| Crystal | Symmetry | Functional | Result |
|---|---|---|---|
| HfTiZrNi4Sb4 | I-4 | N12 | electron effective mass m* 0.83 m_0 |
| tetragonal BaNbCuAs$_{2}$ | I$\bar{4}$m2, #119 | AM05 | ΔE$_{f}$ -0.61 eV atom⁻¹ |